DFT results

ordered Hf0.5Zr0.5, (11-20) slab, about 10 Å thick, with Ga for the outermost Hf by PBEsol -> density of electronic states g(E) within roughly 0.2 eV on either side of the Fermi level 1.272 states/eV per atom
rock-salt TiN [Fm-3m], (001) surface, 8.4 Å film by RPBE -> density of electronic states g(E) within roughly 0.2 eV on either side of the Fermi level 0.554 states/eV per atom
C49 HfSi2 [#63] by vdW-DF -> density of electronic states g(E) within roughly 0.2 eV on either side of the Fermi level 0.221 states/eV per atom
HfZr2N3 [I4/mmm], (001) surface, 13.8 Å film by PBE -> density of electronic states g(E) within roughly 0.2 eV on either side of the Fermi level 0.332 states/eV per atom
Heusler MnNi2Ge [Fm-3m], (110) surface, 4.0 Å film by LDA -> density of electronic states g(E) within roughly 0.2 eV on either side of the Fermi level 0.662 states/eV per atom, spin polarization near the Fermi level -5.74 %, largest atomic spin magnetic moment 4.175 Bohr magnetons
Hf2SiSn [P21/m], (010) surface, 5.9 Å film by PBEsol -> density of electronic states g(E) within roughly 0.2 eV on either side of the Fermi level 0.450 states/eV per atom
Zr3CN2 [#71], (010) facet, 9.2 Å film by PBE -> density of electronic states g(E) within roughly 0.2 eV on either side of the Fermi level 0.239 states/eV per atom
IrPtGeSi [#31] by LDA -> density of electronic states g(E) within roughly 0.2 eV on either side of the Fermi level 0.149 states/eV per atom
Ag [Fm-3m], (111) surface, 7.0 Å film by SCC-DFTB (tight binding) -> density of electronic states g(E) within roughly 0.2 eV on either side of the Fermi level 0.373 states/eV per atom
NaBi3 [#194], (0001) facet, 8.4 Å film by PBEsol -> density of electronic states g(E) within roughly 0.2 eV on either side of the Fermi level 0.379 states/eV per atom
B1 ZrN, (001) facet, 4.6 Å film by LDA -> density of electronic states g(E) within roughly 0.2 eV on either side of the Fermi level 0.498 states/eV per atom
ordered PdSi0.5Ge0.5 [#26] by PBEsol -> density of electronic states g(E) within roughly 0.2 eV on either side of the Fermi level 0.245 states/eV per atom
RuCo4 [#12] by vdW-DF-C09 -> density of electronic states g(E) within roughly 0.2 eV on either side of the Fermi level 1.517 states/eV per atom, spin polarization near the Fermi level -18.15 %, largest atomic spin magnetic moment 1.246 Bohr magnetons
La3Y, (0001) film, about 9 Å thick by PBE -> density of electronic states g(E) within roughly 0.2 eV on either side of the Fermi level 2.486 states/eV per atom
CuSe [#129], two-dimensional crystal, 2 layers by PBE+D3(BJ) -> density of electronic states g(E) within roughly 0.2 eV on either side of the Fermi level 0.739 states/eV per atom
AuCd [#166], (11-20) facet, 10.5 Å film by optB88-vdW -> density of electronic states g(E) within roughly 0.2 eV on either side of the Fermi level 0.409 states/eV per atom